According to GGA-PBEsol, Sb2RuFeO6 in R3 has a density of states within about 0.4 eV of the Fermi level of 0.661 states/eV per atom, a spin polarisation near the Fermi level of -1.10 % and a largest spin moment on one atom of 3.570 μB. According to PW91, As2CrO6 in P-31m, no. 162 has a density of states within about 0.4 eV of the Fermi level of 0.288 states/eV per atom, a spin polarisation near the Fermi level of 43.02 % and a largest spin moment on one atom of 3.210 μB. At the SCAN level, the Sb_Si defect (site 5 of 5) in CSi5 in P-6m2, no. 187 (substitution level 1/30) shows a density of states within about 0.4 eV of the Fermi level of 0.146 states/eV per atom. According to r2SCAN+rVV10, the Sb_Ge defect in A15 niobium-germanium in Pm-3n, no. 223 (substitution level 1/8) (remark: doubtful) has a density of states within about 0.4 eV of the Fermi level of 0.911 states/eV per atom.